{"compound": "hexagonal Rh4FeCuLi2O9", "space_group": "P-6m2", "method": "r2SCAN+U", "density [g/cc]": 6.45, "decomposition energy (negative if stable) [meV/atom]": 32}
{"compound": "triclinic MoH2F8", "space_group": "P1", "method": "DFT (r2SCAN)", "density [g/cc]": 2.76, "decomposition energy (negative if stable) [meV/atom]": 39, "cohesive energy E_c [eV atom⁻¹]": 3.85}
{"compound": "monoclinic GeSi2P4", "space_group": "C2", "method": "r2SCAN+rVV10", "density [g/cc]": 3.10, "decomposition energy (negative if stable) [meV/atom]": 48, "cohesive energy E_c [eV atom⁻¹]": 4.08}
{"compound": "monoclinic Cu2FeHf", "space_group": "P21", "method": "DFT (r2SCAN)", "density [g/cc]": 10.89, "decomposition energy (negative if stable) [meV/atom]": 41, "cohesive energy E_c [eV atom⁻¹]": 4.86, "density of states at the Fermi level [per eV per atom]": 0.53}